First-principles data

Within DFT-r2SCAN, HfGeSi2O8 (P3m1) (at 1.5 GPa) is found to have a mean electron mass of 0.62 electron masses.
Within DFT-PBE, TaNb2VO10 (P-4, tetragonal) (-2.4% biaxial strain in the (001) plane) (remark: doubtful) is found to have a mean electron mass of 1.16 electron masses.
Li2TiWO6 (R3, rhombohedral) was studied in DFT-PBEsol (remark: doubtful), where its mean electron mass equals 1.37 electron masses.
Li5AgO2S (P4/mmm, tetragonal) (-0.75% uniaxial strain along [100]) was studied in DFT-r2SCAN (remark: doubtful), where its mean electron mass equals 0.83 electron masses.
Within GFN1-xTB (tight binding), B4NP2As (Amm2) is found to have a mean electron mass of 0.38 electron masses.
Within r2SCAN+D3(BJ), SnGeO3 (C2/m, monoclinic) (+1.5% biaxial strain in the (001) plane) is found to have a mean electron mass of 0.36 electron masses.
Within DFT-PBEsol, Mg3Se2S (Cmc21) (+1.5% biaxial strain in the (010) plane, other dimensions held) is found to have a mean electron mass of 0.21 electron masses.
Within DFT (LDA), Pb4S3Te (Cm, monoclinic) (remark: doubtful) is found to have a mean electron mass of 0.45 electron masses.
Within PBE+D3(BJ), In4Se3S (P3m1) (+1.5% biaxial strain in the (0001) plane, other dimensions held) (remark: doubtful: the gap is so narrow that the bands may be inverted) is found to have a mean electron mass of 0.07 electron masses.
AgAuS (Cmcm, orthorhombic) was studied in DFT-PBE, where its mean electron mass equals 0.12 electron masses.
NaAgCl2 (P3m1) was studied in PW91, where its mean electron mass equals 0.40 electron masses.
Experimentally, Si3N4 (amorphous) has an electron mass of 0.5 m_e (film, approximate value). Within PW91, willemite-II Si3N4 (I-43d, cubic) (remark: doubtful: the k-points may have missed a band edge, or a crossing of bands) is found to have a mean electron mass of 0.58 electron masses.